- Au4LaSn (F-43m, #216): DFT-PBEsol mean atomic volume 21 Å³ per atom
- Hf2VPt (P4/mmm): DFT (r2SCAN) mean atomic volume 18 Å³ per atom
- BaSrZnP2 (Cmc21): SevenNet-l3i5 (machine-learned potential) mean atomic volume 27 Å³ per atom
- Co4Cu3Ni5 (Pmm2, #25), external pressure of 20 GPa: SevenNet-0 (machine-learned potential) mean atomic volume 10 Å³ per atom
- CoNi3Si4V4 (Pmm2, #25): hybrid DFT (HSE06) mean atomic volume 13 Å³ per atom
- Pd4Sc3Ti (I4/mmm, #139), under biaxial strain of +2% in the (001) plane: DFT (r2SCAN) mean atomic volume 18 Å³ per atom
- Hf2NiSbTi4 (Pm, #6), under biaxial strain of +0.8% in the (100) plane: DFT (r2SCAN) mean atomic volume 18 Å³ per atom
- NpS (Pm-3m): hybrid DFT (HSE06) mean atomic volume 21 Å³ per atom